crystal & symmetry & theory & result \\
\hline
Hg$_2$Cr$_2$O$_8$·H$_2$O & C2/c, no. 15 & r2SCAN+rVV10 & magnitude of e²qQ/h at the H site 0.261 MHz; frequency of the uppermost H NQR line 0.204 MHz \\
K$_4$Ce$_3$ZrS$_8$ & R$\bar{3}$m, no. 166 & r2SCAN+rVV10 & closest Zr–S contact distance 2.68 angstrom; closest Ce–S contact distance 2.85 angstrom; closest K–S contact distance 3.14 angstrom \\
BaInCrF$_6$ & P3m1, no. 156 & r2SCAN+U & volume scaling exponent of the magnetic moment 0.00; bulk modulus −V(∂P/∂V) 46.4 GPa \\
BaAu$_3$GaAl & Cmcm, no. 63 & r2SCAN meta-GGA & magnitude of e²qQ/h at the Ga site 16.9 MHz; frequency of the uppermost Ga NQR line 9.51 MHz; EFG tensor eigenvalue V$_{zz}$ for Al -1.58 ×10²¹ V/m²; Al-site field-gradient asymmetry parameter 0.15; magnitude of e²qQ/h at the Al site 5.60 MHz; frequency of the uppermost Al NQR line 1.67 MHz \\
Ruddlesden-Popper Ca$_3$Ti$_2$O$_7$ & - & r2SCAN + spin-orbit coupling & energy separation of the spin-split valence bands 0.00 meV; conduction-electron spin splitting 3 meV \\
Ta$_4$Pt$_5$Ge$_5$ & I$\bar{4}$, no. 82 & HSE06 hybrid DFT & calculated minimum direct band gap 2.02 eV; calculated band gap with SOC 1.64 eV; calculated direct gap E$_g$,dir with spin-orbit coupling included 1.86 eV \\
NbNiGa & P6$_3$/mmc, no. 194 & r2SCAN meta-GGA & 400–700 nm absorption cross section per volume of a sphere in water in the small-particle limit 13 μm²/μm³; 700–1350 nm absorption cross section per volume of a sphere in water in the small-particle limit 4.2 μm²/μm³ \\
VRhPt$_6$ & P4/mmm, no. 123 & r2SCAN meta-GGA & enthalpy of formation -0.28 eV atom⁻¹ \\
Mg$_5$In$_4$ & P6$_3$/mcm, no. 193 & r2SCAN meta-GGA & In-5s N(E$_F$) per eV per In atom 0.097; In-5p N(E$_F$) per eV per In atom 0.51 \\
BaSr$_2$ZrO$_5$ & Immm, no. 71 & r2SCAN meta-GGA & conduction-band effective mass 1.10 m0 \\
Y$_4$SiTe$_3$ & P2/c, no. 13 & r2SCAN+rVV10 & EFG tensor eigenvalue V$_{zz}$ for Si 0.39 ×10²¹ V/m²; Si-site field-gradient asymmetry parameter 0.28 \\
BaZn$_3$ScGaO$_7$ & P6$_3$mc, no. 186 & HSE06 hybrid DFT & calculated energy band gap 4.15 eV \\
KAsO3 & P212121 & r2SCAN meta-GGA & per-atom electron population of the occupied O(2p) states 5.0; barycentre of the filled part of the O 2p band referenced to the valence band edge E$_v$ -1.87 eV \\
AgCu2NiCl6 & P-1 & r2SCAN+U & EFG tensor eigenvalue V$_{zz}$ for Ni 1.31 ×10²¹ V/m²; Ni-site field-gradient asymmetry parameter 0.22; magnitude of e²qQ/h at the Ni site 5.12 MHz; frequency of the uppermost Ni NQR line 2.58 MHz \\
CsBe$_2$ScF$_8$ & R$\bar{3}$, no. 148 & r2SCAN meta-GGA & calculated minimum direct band gap 6.73 eV \\
Ag$_2$HgTcF$_8$ & P2/m, no. 10 & r2SCAN meta-GGA & electron effective mass m$_e$* at 3° to [101] 0.46 m0; m$_e$* along [10$\bar{1}$] 0.88 m0; m$_e$* along b 0.93 m0 \\
V$_3$Ni$_2$Rh$_3$ & Pmmm, no. 47 & r2SCAN meta-GGA & magnetization M 0.00 μ_B/atom \\
CaNd$_2$Po$_4$ & P2/m, no. 10 & r2SCAN+rVV10 & conduction-band effective mass 0.35 m0 \\
NbAu$_8$ & I4/mmm, no. 139 & r2SCAN meta-GGA & mean interband ε″ (800–2500 nm) 48 \\
CaCe$_2$Se$_2$F$_4$ & I4/mmm, no. 139 & r2SCAN meta-GGA & valence-band separation E$_{v1}$ − E$_{v2}$ within the VBM spin channel 1.14 eV \\
YScMg6 & P4/mmm & r2SCAN meta-GGA & Y-4d N(E$_F$) per eV per Y atom 2.18; Sc-3d N(E$_F$) per eV per Sc atom 2.20 \\
Mg$_{14}$CuBi & P$\bar{6}$m2, no. 187 & r2SCAN meta-GGA & Cu-3d N(E$_F$) per eV per Cu atom 0.076; Bi-6s N(E$_F$) per eV per Bi atom 0.013; Bi-6p N(E$_F$) per eV per Bi atom 0.46 \\
YNiCuSn & F$\bar{4}$3m, no. 216 & r2SCAN meta-GGA & electronic density of states N(E$_F$) with SO coupling 0.39 per eV per atom \\
Sr$_2$ZnSbP & P2$_1$/m, no. 11 & r2SCAN+rVV10 & EFG tensor eigenvalue V$_{zz}$ for Zn 11.7 ×10²¹ V/m²; Zn-site field-gradient asymmetry parameter 0.58; magnitude of e²qQ/h at the Zn site 34.7 MHz; frequency of the uppermost Zn NQR line 9.82 MHz; EFG tensor eigenvalue V$_{zz}$ for Sb 7.19 ×10²¹ V/m²; Sb-site field-gradient asymmetry parameter 0.71 \\
La4Mg3Pd & P4/mmm & r2SCAN meta-GGA & width of the energy range where the principal components of Re ε differ in sign 0.00 eV; mean interband ε″ (800–2500 nm) 35 \\
Sc$_2$VO$_4$(AsO$_4$) & I$\bar{4}$m2, no. 119 & r2SCAN meta-GGA & per-atom electron population of the occupied As(4p) states 1.2; barycentre of the filled part of the As 4p band referenced to the valence band edge E$_v$ -4.67 eV; per-atom electron population of the occupied O(2p) states 4.9; barycentre of the filled part of the O 2p band referenced to the valence band edge E$_v$ -2.17 eV \\
BeZnSn2As4 & I-42m & r2SCAN meta-GGA & per-atom electron population of the occupied Zn(3d) states 10; barycentre of the filled part of the Zn 3d band referenced to the valence band edge E$_v$ -6.93 eV; per-atom electron population of the occupied Sn(5s) states 1.3; barycentre of the filled part of the Sn 5s band referenced to the valence band edge E$_v$ -7.91 eV; per-atom electron population of the occupied Sn(5p) states 2.2; per-atom electron population of the occupied As(4s) states 1.6 \\
Y$_4$Bi$_2$SbSe & P2/m, no. 10 & r2SCAN+rVV10 & resistivity–mean free path product along the worst axis 30.1 ×10⁻¹⁶ Ω m² \\
NaGeCl$_3$ & P2$_1$/c, no. 14 & r2SCAN+rVV10 & EFG tensor eigenvalue V$_{zz}$ for Na -0.41 ×10²¹ V/m²; Na-site field-gradient asymmetry parameter 0.53; magnitude of e²qQ/h at the Na site 1.04 MHz; frequency of the uppermost Na NQR line 0.542 MHz; EFG tensor eigenvalue V$_{zz}$ for Ge -8.26 ×10²¹ V/m²; Ge-site field-gradient asymmetry parameter 0.26 \\
W$_3$MoTe$_4$Se$_4$ & P3m1, no. 156 & r2SCAN+rVV10 & closest Mo–Se contact distance 2.55 angstrom; closest W–Se contact distance 2.56 angstrom; closest W–Te contact distance 2.70 angstrom \\
Y$_4$InAlO & Cmcm, no. 63 & r2SCAN meta-GGA & imaginary part of the dielectric constant due to interband transitions at 3 eV 7.4; imaginary part of the dielectric constant due to interband transitions at 5 eV 6.3 \\
magnesium sulphide & R3m, no. 160 & r2SCAN meta-GGA & basal-plane hole effective mass 3.0 m0; effective mass of holes in the c direction 1.0 m0 \\